Computed values

Formula & Space group & Functional & Remark & Result \\
\hline
Mn3Pd12Ga & P4/mmm & DFT-r2SCAN & - & second-order elastic constant C11 198 GPa; second-order elastic constant C12 148 GPa; second-order elastic constant C13 148 GPa; second-order elastic constant C33 199 GPa; second-order elastic constant C44 78.6 GPa; second-order elastic constant C66 78.3 GPa \\
La₂NiSi₃ & Fmmm & DFT-r2SCAN & - & second-order elastic constant C44 59.2 GPa; second-order elastic constant C55 69.1 GPa; second-order elastic constant C66 61.8 GPa \\
CaAl₁₂Si₄O₂₇ & P3̄ & DFT-r2SCAN & - & second-order elastic constant C11 421 GPa; second-order elastic constant C12 140 GPa; second-order elastic constant C13 121 GPa; second-order elastic constant C33 418 GPa; second-order elastic constant C44 137 GPa; second-order elastic constant C14 -3.8 GPa \\
NiIrSbO6 & P42nm & r2SCAN+U & - & second-order elastic constant C11 269 GPa; second-order elastic constant C12 186 GPa; second-order elastic constant C13 152 GPa; second-order elastic constant C33 449 GPa; second-order elastic constant C44 111 GPa; second-order elastic constant C66 197 GPa \\
Na₅WO₄N & Cmc2₁ & DFT-r2SCAN & - & second-order elastic constant C44 38.8 GPa; second-order elastic constant C55 28.2 GPa; second-order elastic constant C66 46.1 GPa \\
MgCr₂F₁₂ & P1̄ & r2SCAN+U+rVV10 & - & second-order elastic constant C45 -1.9 GPa; second-order elastic constant C46 -0.9 GPa; second-order elastic constant C56 -1.6 GPa \\
Rb₂Zn₅Sb₄ & Cmcm & r2SCAN+rVV10 & - & second-order elastic constant C44 15.6 GPa; second-order elastic constant C55 21.9 GPa; second-order elastic constant C66 21.8 GPa \\
Sc₂CuSb₄ & P4̄m2 & DFT-r2SCAN & - & second-order elastic constant C11 129 GPa; second-order elastic constant C12 70.0 GPa; second-order elastic constant C13 46.0 GPa; second-order elastic constant C33 107 GPa; second-order elastic constant C44 24.2 GPa; second-order elastic constant C66 47.0 GPa \\
Y₅Bi₄Se & I4/m & r2SCAN+rVV10 & - & second-order elastic constant C16 19.0 GPa \\
UPd5Al2 & I4/mmm & DFT-r2SCAN & - & second-order elastic constant C11 212 GPa; second-order elastic constant C12 118 GPa; second-order elastic constant C13 121 GPa; second-order elastic constant C33 197 GPa; second-order elastic constant C44 63.8 GPa; second-order elastic constant C66 49.6 GPa \\
HfRh₄Zn₃ & R3̄m & DFT-r2SCAN & - & second-order elastic constant C11 308 GPa; second-order elastic constant C12 148 GPa; second-order elastic constant C13 128 GPa; second-order elastic constant C33 338 GPa; second-order elastic constant C44 66.4 GPa; second-order elastic constant C14 -19.4 GPa \\
Ca₃MgCu₃ & Cmcm & DFT-r2SCAN & - & second-order elastic constant C44 17.4 GPa; second-order elastic constant C55 22.3 GPa; second-order elastic constant C66 26.2 GPa \\
La₂SnAs & Cmcm & r2SCAN+rVV10 & - & second-order elastic constant C44 22.9 GPa; second-order elastic constant C55 67.5 GPa; second-order elastic constant C66 29.3 GPa \\
K3YF6 & P21/c & DFT-r2SCAN & - & second-order elastic constant C11 53.0 GPa; second-order elastic constant C12 31.1 GPa; second-order elastic constant C13 21.6 GPa; second-order elastic constant C22 63.7 GPa; second-order elastic constant C23 21.2 GPa; second-order elastic constant C33 51.4 GPa \\
CaLa5Sn3 & P63/mcm & DFT-r2SCAN & - & second-order elastic constant C11 78.8 GPa; second-order elastic constant C12 40.9 GPa; second-order elastic constant C13 19.1 GPa; second-order elastic constant C33 96.3 GPa; second-order elastic constant C44 26.1 GPa \\
SrCaAg & C2/m & DFT-r2SCAN & - & second-order elastic constant C46 -0.7 GPa \\
Na₆MnO₄ & P6₃mc & r2SCAN+U & - & second-order elastic constant C11 92.6 GPa; second-order elastic constant C12 51.7 GPa; second-order elastic constant C13 31.4 GPa; second-order elastic constant C33 108 GPa; second-order elastic constant C44 26.9 GPa \\
SrCuZn & C2/m & DFT-r2SCAN & - & second-order elastic constant C46 3.6 GPa \\
CaLaCoFeO₆ & Pc & r2SCAN+U & - & second-order elastic constant C44 97.0 GPa; second-order elastic constant C55 94.2 GPa; second-order elastic constant C66 75.8 GPa; second-order elastic constant C15 -0.9 GPa; second-order elastic constant C25 0.5 GPa; second-order elastic constant C35 -0.5 GPa \\
KZnInCl₄ & P2₁/m & r2SCAN+rVV10 & - & second-order elastic constant C44 6.2 GPa; second-order elastic constant C55 9.9 GPa; second-order elastic constant C66 1.0 GPa; second-order elastic constant C15 -7.2 GPa; second-order elastic constant C25 0.6 GPa; second-order elastic constant C35 3.0 GPa \\
Sr₂FeVO₆ & P4/mmm & r2SCAN+U & - & second-order elastic constant C11 299 GPa; second-order elastic constant C12 107 GPa; second-order elastic constant C13 103 GPa; second-order elastic constant C33 276 GPa; second-order elastic constant C44 105 GPa; second-order elastic constant C66 114 GPa \\
Zn2(SO3)(SO4) & P-1 & DFT-r2SCAN & - & second-order elastic constant C11 73.4 GPa; second-order elastic constant C12 64.9 GPa; second-order elastic constant C13 49.9 GPa; second-order elastic constant C22 108 GPa; second-order elastic constant C23 59.0 GPa; second-order elastic constant C33 146 GPa \\
In2Ga6Sn & P-3m1 & DFT-r2SCAN & elastically unstable & second-order elastic constant C11 65.4 GPa; second-order elastic constant C12 47.6 GPa; second-order elastic constant C13 35.6 GPa; second-order elastic constant C33 85.8 GPa; second-order elastic constant C44 -1.6 GPa; second-order elastic constant C14 -3.9 GPa \\
Y₂Cu₃Ga₅ & P4̄m2 & DFT-r2SCAN & - & second-order elastic constant C11 170 GPa; second-order elastic constant C12 45.4 GPa; second-order elastic constant C13 74.0 GPa; second-order elastic constant C33 159 GPa; second-order elastic constant C44 40.3 GPa; second-order elastic constant C66 42.6 GPa \\